Calculated properties

1. α-cristobalite SiO2 (101) with silanol number αOH = 4.9 nm⁻² (single silanols), surface O atom (bonded to Si, and to Hf of the adsorbate; 0.4 Å below the adsorbate-free surface's top heavy atom) beside the adsorbed product of the step O-Hf(NEtMe)3* + H2O2 → O-Hf(NEtMe)2(OOH)* + HNEtMe (earlier: Hf(NEtMe)4 binds at O-H and loses NEtMe as HNEtMe), at a coverage of 0.61/nm²: r²SCAN+rVV10 (remark: the product may have lower forms) oxygen–silicon bond length 1.59 Å, length of the O-Hf bond to the adsorbed species 1.99 Å